DFT results

Ru5V3 (space group Pbam), (100)-oriented surface, 13.0 Å thick by HSE12s → theoretical band gap 0.0 eV
K4ZnAsP (space group R3m) by DFT (LDA) → theoretical band gap 0.7 eV
In4AuRh, (101)-oriented film, thickness ≈ 7 Å, indexed as {111} in the underlying cubic cell, Tl substituted for the outermost In by DFT-r2SCAN → theoretical band gap 0.0 eV
VSn2Se6 (space group R-3), sheet, 1 layer by PBEsol+DMFT (remark: not the ground state) → theoretical band gap 0.0 eV
Ru2CoTi3Si3 (space group Amm2) by DFT-HSE06 → theoretical band gap 0.0 eV
Au3Co2Ti3 (space group P-62m), (10-10)-oriented surface, 11.8 Å thick by DFT-HSE06 → theoretical band gap 0.0 eV
NiVSi (space group Pnma), (010)-oriented surface, 3.5 Å thick by PBEsol+DMFT → theoretical band gap 0.0 eV
KAsF6 (space group C2/m) by DFT-HSE06 → theoretical band gap 8.3 eV
BaSrAgBi (space group F-43m) by GAM → theoretical band gap 0.0 eV
In2Ni6C (space group Fm-3m), (111)-oriented surface, 17.3 Å thick by DFT-HSE06 → theoretical band gap 0.0 eV
Bi5Ga2Ba5 (space group C2/m), (110)-oriented surface, 13.4 Å thick by HISS → theoretical band gap 0.0 eV
Cu8Pd, (100)-oriented film, thickness ≈ 12 Å, indexed as {110} in the underlying cubic cell, Zn substituted for the outermost Cu by DFT-PBEsol → theoretical band gap 0.0 eV
ZrSc2O (space group Cmmm), (100)-oriented surface, 7.2 Å thick by r2SCAN+D3(BJ)-ATM → theoretical band gap 0.0 eV
BiSbSeTe2 (space group R-3m), atomically thin sheet, 3 ML by rVV10 → theoretical band gap 0.3 eV
KCeSe4 (space group P4/nbm), (100) surface, 12.5 Å film by EV93 → theoretical band gap 0.0 eV; vs experimental value: bulk KCeSe4 (P4/nbm): band gap 1.59 eV
Zn4AgAu5 (space group P4/mmm) by DFT-HSE06 → theoretical band gap 0.0 eV